Computed values

wurtzite ZnS [No. 186], +0.8% uniaxial strain along [11-20]
functional: PET-OMAD-S (machine-learned potential)
ΔE vs. the undeformed cell: 0.345 meV atom⁻¹
axial stress under uniaxial loading (tensile positive): 0.726 GPa